First-principles data

stannite Cu2CdSiTe4 (space group I-42m) (+0.8% uniaxial deformation along [110]) was studied in PET-OMAD-S (machine-learned potential), where its strain energy equals 0.285 meV/atom and its tension-positive uniaxial stress equals 0.425 GPa.
Within DFT-PBEsol, PbZnSSe (space group R3m) is found to have a lowest optical-branch frequency at the BZ center (negative for an imaginary mode) of 26.30 cm^-1.